formula; space group; case; functional; remark; result
gaseous SiH2(NiPr2); -; name: (diisopropylamido)dihydridosilicon; G0W0@ωB97X-D3(BJ)//ωB97X-D3(BJ); not checked against measurements; "binding energy of the occupied level numbered 1 from the HOMO, degenerate sets counted once 7.1 eV; binding energy of the occupied level numbered 2 from the HOMO, degenerate sets counted once 8.7 eV; binding energy of the occupied level numbered 3 from the HOMO, degenerate sets counted once 9.6 eV; binding energy of the occupied level numbered 4 from the HOMO, degenerate sets counted once 11.4 eV; binding energy of the occupied level numbered 5 from the HOMO, degenerate sets counted once 11.9 eV; binding energy of the occupied level numbered 6 from the HOMO, degenerate sets counted once 12.1 eV"
a single O adatom on Pd(100); -; -; r2SCAN+rVV10; "not checked against measurements; the slab's magnetism may be an artefact"; adsorption energy referenced to the isolated gas-phase atom (negative if bound) -4.193 eV
4H-SiC; P63mc; B on C's site next to Si on C's site, in its lowest form at each charge; DD-r2SCAN; not checked against measurements; "min eig(Pij), elastic dipole tensor, q = +1, EF − E_VBM = 0 (positive for expansion) 3.8 eV; elastic dipole P_mid (intermediate eigenvalue, positive for outward expansion of the crystal), charge +1, EF = VBM 33.8 eV; maximum eigenvalue of the elastic dipole tensor Pij for q = +1 and EF = E_VBM (positive = expansive) 37.8 eV"
(-111) facet of monoclinic HfO₂ hydroxylated to 2.3 terminal and 2.3 bridging OH sites per nm²; -; band of the antisymmetric C-H stretch of CH3 bonded to S (2 modes per cell) at the reacting site after the step OH* + MeSO3H → O3SMe* + H2O, slab model with a cell area of 1.3 nm²; DFT (PBEsol); the product may have lower forms; bond length averaged over the stretching bonds 1.100 Å